When Au1 O2 Y2 (I4/mmm) is calculated with HSE06, the elastic constant C33 is 143.6 GPa, the elastic constant C44 is 18.21 GPa, the Poisson's ratio (Hill average) is 0.319, the longitudinal speed of sound in a polycrystal is 4.279 km/s, the transverse speed of sound in a polycrystal is 2.208 km/s and the elastic Debye temperature is 281.6 K.
We ran PBEsol on Cd1 Cs1 Sb1 (P4/nmm) and found that its elastic constant C33 is 25.40 GPa, its elastic constant C44 is 6.46 GPa, its Poisson's ratio (Hill average) is 0.267, its longitudinal speed of sound in a polycrystal is 2.385 km/s, its transverse speed of sound in a polycrystal is 1.345 km/s and its elastic Debye temperature is 135.8 K.
We ran PBEsol on Mg1 S5 Sn4 (R-3m) and found that its elastic constant C33 is 93.80 GPa, its elastic constant C44 is 47.54 GPa, its Poisson's ratio (Hill average) is 0.290, its longitudinal speed of sound in a polycrystal is 4.641 km/s, its transverse speed of sound in a polycrystal is 2.524 km/s and its elastic Debye temperature is 296.5 K.
We ran vdW-DF3-opt2 on C1 Ca1 F1 O3 Rb1 (P-6m2) and found that its elastic constant C33 is 109.2 GPa, its elastic constant C44 is 18.88 GPa, its Poisson's ratio (Hill average) is 0.296, its longitudinal speed of sound in a polycrystal is 5.348 km/s, its transverse speed of sound in a polycrystal is 2.877 km/s and its elastic Debye temperature is 389.0 K.
We ran PBEsol on Al1 B1 In2 Sb4 (P-42m) and found that its elastic constant C33 is 79.03 GPa, its elastic constant C44 is 34.51 GPa, its highest zone-centre vibration of the computed cell is 458.1 cm⁻¹, its Poisson's ratio (Hill average) is 0.289, its Vickers hardness (empirical estimate) is 4.061 GPa and its longitudinal speed of sound in a polycrystal is 4.055 km/s.
We ran PBEsol on C2 Ge1 Si1 Ti4 (P-6m2) and found that its elastic constant C33 is 328.7 GPa, its elastic constant C44 is 143.5 GPa, its Poisson's ratio (Hill average) is 0.210, its longitudinal speed of sound in a polycrystal is 8.133 km/s, its transverse speed of sound in a polycrystal is 4.925 km/s and its elastic Debye temperature is 693.0 K.
We ran PBEsol on Bi1 Cl6 Li2 Rb1 (R-3) and found that its elastic constant C33 is 22.96 GPa, its elastic constant C44 is 5.19 GPa, its Poisson's ratio (Hill average) is 0.284, its longitudinal speed of sound in a polycrystal is 2.914 km/s, its transverse speed of sound in a polycrystal is 1.600 km/s and its elastic Debye temperature is 172.2 K.
When Ga1 O2 Sn1 (R-3m) is calculated with PBEsol, the elastic constant C33 is 357.7 GPa, the elastic constant C44 is 28.27 GPa, the Drude plasma energy (mean over directions) is 6.385 eV, the Drude plasma energy (in the basal plane) is 7.698 eV, the resistivity times mean free path, ρλ (mean over directions) is 16.75 10⁻¹⁶ Ω m² and the resistivity times mean free path, ρλ (in the basal plane) is 11.63 10⁻¹⁶ Ω m².